an optimally tuned hybrid with spin-orbit coupling run on orthorhombic RbTaTeO6 (Imma) finished: computed bandgap energy = 4.93 eV
r²SCAN run on orthorhombic LiBa2AgTe2F2 (Pccm) finished: computed bandgap energy = 2.69 eV
DD-RSH-CAM with spin-orbit coupling run on orthorhombic BeZn2Si3As6 (Pna21) finished: computed bandgap energy = 1.58 eV
r²SCAN run on monoclinic CsV4O8 (Cm) finished: computed bandgap energy = 0.38 eV